TaAs (tantalum monoarsenide) in I41md, no. 109, (100) surface, 3.5 Å thin film by GGA-PBE => specific surface energy 1.61 J m-2
orthorhombic BaCl2 in Pnma, (010) surface, 4.7 Å film by PBEsol+D3 (remark: doubtful: it includes the strain energy of another functional's geometry) => specific surface energy 0.34 J m-2
orthorhombic strontium tin oxide(001) slab in Pnma, no. 62, 5.8 Å thin film by rigid-ion Morse (force field) => specific surface energy 1.56 J m-2
B2 PtAl in Pm-3m, (110) surface, 6.6 Å film by optB88-vdW (remark: doubtful: it includes the strain energy of another functional's geometry) => specific surface energy 1.11 J m-2
IrCoGeSi in P21, (100) surface, 9.2 Å film by GGA-PBEsol => specific surface energy 1.88 J m-2
MgCd2Zn2Te5(010) slab in Imm2, no. 44, 4.5 Å thin film by SevenNet-l3i5 (machine-learned potential) => specific surface energy 0.17 J m-2
Hf3TiCN3(110) slab in P4mm, no. 99, 11.3 Å thin film by r2SCAN+rVV10 (remark: doubtful: it includes the strain energy of another functional's geometry) => specific surface energy 1.95 J m-2
SnGeO4(100) slab in Pmn21, no. 31, 9.3 Å thin film by DFT-LDA => specific surface energy 2.00 J m-2
Y2ScAlN4(11-20) slab in R3m, no. 160, 8.1 Å thin film by GGA-PBEsol => specific surface energy 2.19 J m-2
Ga3Al2As2Sb3 in Cm, (010) surface, 8.4 Å film by GGA-PBEsol => specific surface energy 0.62 J m-2
Si3CGe2 in P3m1, (11-20) surface, 9.1 Å film by r²SCAN (remark: doubtful: it includes the strain energy of another functional's geometry) => specific surface energy 0.69 J m-2
Ag2CuSn(010) slab in P21/m, no. 11, 9.1 Å thin film by rev-vdW-DF2 (remark: doubtful: it includes the strain energy of another functional's geometry) => specific surface energy 0.72 J m-2
Ti2SnN3Br(110) slab in P4/mmm, no. 123, 8.6 Å thin film by GGA-PBEsol => specific surface energy -0.17 J m-2
CuPt-ordered Ga2PAs in R3m, (11-20) surface, 5.9 Å film by PET-MAD-S 1.6 (machine-learned potential) => specific surface energy 0.80 J m-2
PtCoO2 delafossite(11-20) slab, 4.2 Å thin film by GGA-PBEsol => specific surface energy 1.92 J m-2
HfNbAlC(10-10) slab in P-3m1, no. 164, 11.1 Å thin film by GGA-PBE => specific surface energy 2.58 J m-2